Calculated properties

According to r2SCAN, an O atom (bonded to 4 In; 2.94 Å from the defect) at an O vacancy holding one H (charge +1; as H on metal; the missing O was bonded to 4 In; nearest metals In at 2.0 Å, In at 2.5 Å, In at 2.6 Å, In at 3.4 Å and In at 4.2 Å) in amorphous In-Ga-Zn oxide (In:Ga:Zn = 10:1:1) (remark: not checked against measurements; a learned potential made the glass; without the cell's charged background, about 0.2 eV higher per unit of positive charge; with the core hole its sign may differ) has an initial-state contribution to the O 1s binding energy shift from the average over O atoms in the defect-free film of 0.17 eV and an initial-state ΔBE(O 1s) vs. the same atom without the defect of -0.08 eV. According to RPBE at r2SCAN's lattice, a Si atom occupying a Sn lattice site (SiSn) in rutile SnO2 (defect charge 0, point group D2h) has a mean Si–O distance (defect Si to 6 O neighbours) of 1.851 angstrom. According to HSE06, a Cd atom occupying a Si lattice site (CdSi) in zircon-type ZrSiO4 (remark: a further charge may be stable) has a most positive stable charge state of 2 e and a lowest stable defect charge state of -2 e. According to r2SCAN+rVV10, a free-standing (100) slab of polar orthorhombic (Pca21) ZrO2 with 6 cation layers (polarization along c, 1×2 supercell of 51 Å², unpassivated, 1 Be on Zr sites plus 1 V_O, dopants in the central layers) (remark: not checked against measurements; the doped film is only metastable; includes a rearrangement of a face) has a doping energy per Be atom, wurtzite BeO source and m-ZrO2 sink of 2.368 eV per Be and an absolute change in vacuum-level offset upon doping of 0.22 eV. At the r2SCAN level, a substitutional Se impurity adjacent to F in an interstitial position (Se_Si–F_i) in c-Si (most stable configuration of each charge state) shows a (+/0) donor level above the valence band of 0.73 eV, a pressure coefficient of the (+1/0) transition level relative to the valence band maximum of -13 meV/GPa and a d[E_C − ε(+1/0)]/dP of -5 meV/GPa. At the rev-vdW-DF2 level, the antiparallel MgBr2 (top)/SnSe2 (bottom) bilayer during a lateral shift from AbC AcB to AbC BaC stacking (bottom-up stacking notation, uppercase anions, strained into a commensurate 1×1 cell) (remark: not checked against measurements) shows a lattice constant of 3.836 angstrom, a change in electrostatic potential difference across the slab (vacuum above minus vacuum below) of -13.1 mV and a switchable 2D polarization (half the absolute change in out-of-plane dipole moment per unit area) of 0.058 pC/m. According to rev-vdW-DF2, atomic Cl adsorbed on Ni-terminated δ-Ni2Si(100) (axes b < a < c) precovered with 3.8 SiCl per nm² (1.05 nm² cell) has a net adsorbate charge (Bader partitioning of the electron density) of -0.47 e, a work function change upon adsorption, ΔΦ of 0.08 eV and a highest harmonic vibrational frequency of the adsorbate of 215 cm-1. According to RPBE//rev-vdW-DF2, the reaction Sc(Me-amd)Cp2* → Sc(CH3NC(CH3)NCH2)Cp2* + H* on Al/Sc-terminated Al3Sc(111) precovered with 6.9 H per nm² (2.03 nm² cell, Me-amd: N,N'-dimethylacetamidinate) (remark: the search may have missed a lower arrangement of the layer; the reactant is unbound in this method, so this means little) has an energy barrier for the surface reaction from the adsorbed initial state of 1.45 eV.